| compound | symmetry | system | functional | remark | result |
|---|---|---|---|---|---|
| tetragonal ScAsTe | P4/nmm | neutral As-on-Sc antisite (As_Sc), 24-atom supercell | HSE12s | doubtful | D(E) averaged from about 0.4 eV below to about 0.4 eV above EF 0.232 states/eV per atom |
| tetragonal Ga2La2Mg | P4/mbm | - | LDA | - | D(E) averaged from about 0.4 eV below to about 0.4 eV above EF 1.046 states/eV per atom |
| orthorhombic ZnY3N | Cmcm | (100) slab, 7.0 Å thick layer | LDA | - | D(E) averaged from about 0.4 eV below to about 0.4 eV above EF 0.750 states/eV per atom |
| trigonal Sn4In3AlBa4H4 | P3m1 | - | vdW-DF-C09 | - | calculated VBM–CBM gap 0.42 eV |
| monoclinic Au4Cd3MgBa3 | Cm | - | r²SCAN | - | cell volume per atom 27.2 Å³ per atom |
| rock-salt PbTe | Fm-3m | (110) surface, 13.7 Å film | SevenNet-l3i5 (machine-learned potential) | - | surface energy 0.26 J m-2 |
| rhombohedral CuSbF6 | R-3 | neutral F self-interstitial (F_i), 32-atom supercell | r²SCAN | - | maximum atomic displacement in the host lattice 0.564 Å |
| monoclinic Al6GaAg2 | C2/m | (100) slab, 8.5 Å thick layer | PBEsol | - | WF 4.10 eV |
| L12 Rh3Ti | - | - | PBEsol+DMFT | - | largest paramagnetic-state d-shell local moment at long times 0.069 μ_B; largest instantaneous d-electron local moment 1.554 μ_B |
| A15 IrTi3 | - | Ta-for-Ti substitution (Ta_Ti), substituted fraction x = 1/24 | r²SCAN | - | a-axis length 5.002 Å; average of the 14 shortest interatomic distances from the doping site 2.918 Å; volumetric strain based on volume per atom 0.360 % |
| tetragonal Ga3Co4Ge | P4/mmm | (110) slab, 6.0 Å thick layer | PBEsol | - | magnetic moment per atom 0.05 μ_B/atom |
| monoclinic Pt3SnS3Se5 | Pm | neutral Sn-on-Pt antisite (Sn_Pt) (next to 3 S and 3 Se), 24-atom supercell | r²SCAN+D3(BJ) | - | calculated max. energy gap near EF 0.435 eV; calculated ε(lowest unoccupied) − ε(highest occupied) 0.435 eV |
| monoclinic Nb2YO6 | C2/m | (010) slab, 5.7 Å thick layer | HSE06 | - | WF 3.12 eV |
| tetragonal BiY2O2 | I4/mmm | In-for-Y substitution (In_Y), substituted fraction x = 1/10 | mBEEF | - | D(E) averaged from about 0.4 eV below to about 0.4 eV above EF 0.129 states/eV per atom |
| Cu2Al2S3Te | C2 | - | r²SCAN | - | direction-averaged hole mass mh (harmonic mean) 0.555 m_e; GH 34.40 GPa; Young's modulus E in the Hill approximation 89.79 GPa; Hill-averaged Poisson ratio 0.305; isotropic aggregate VP 5.448 km/s; polycrystalline transverse sound velocity 2.886 km/s |
| tetragonal In4YLa3 | P4/mmm | Ag-for-In substitution (Ag_In) (8-fold site), substituted fraction x = 1/16 | PBEsol | - | ΔE_sub 0.72 eV |